Calculations on Ruddlesden–Popper Sn2Ba3O7 with r2SCAN+rVV10 yield an elongation of the Wulff shape of 1, a flatness of the Wulff polyhedron of 1.684, a percentage area of the main crystallographic form in the equilibrium habit of 47 %, a surface energy weighted by Wulff facet area fractions of 1.03 J/m², a nanoparticle formation energy (size 5 nm) of -2.502 eV/atom and a Wulff crystal sphericity of 0.84.

With DFT-r2SCAN, we obtain for zirconium manganese silicide (ZrMnSi) (space group #62) an elongation of the Wulff shape of 1.03, a flatness of the Wulff polyhedron of 1, a percentage area of the main crystallographic form in the equilibrium habit of 33 %, a surface energy weighted by Wulff facet area fractions of 2.03 J/m², a nanoparticle formation energy (size 5 nm) of -0.509 eV/atom and a Wulff crystal sphericity of 0.95.

With DFT-r2SCAN, we obtain for iron silicide (Fe5Si3) (space group #193) an elongation of the Wulff shape of 1, a flatness of the Wulff polyhedron of 1.2, a percentage area of the main crystallographic form in the equilibrium habit of 37 %, a surface energy weighted by Wulff facet area fractions of 1.96 J/m², a nanoparticle formation energy (size 5 nm) of -0.065 eV/atom and a Wulff crystal sphericity of 0.96.

With DFT-r2SCAN, we obtain for Ti2GaN (space group P63/mmc) an elongation of the Wulff shape of 1.41, a flatness of the Wulff polyhedron of 1, a percentage area of the main crystallographic form in the equilibrium habit of 45 %, a surface energy weighted by Wulff facet area fractions of 2.008 J/m², a nanoparticle formation energy (size 5 nm) of -1.117 eV/atom and a Wulff crystal sphericity of 0.93.